{"formula": "monoclinic C6H14N4", "sg": "C2/c, #15", "xc": "r2SCAN+rVV10", "E_form [eV atom⁻¹]": -0.07}
{"formula": "tetragonal GaIr2Sc", "sg": "P4/mmm, #123", "xc": "r²SCAN", "E_form [eV atom⁻¹]": -0.86}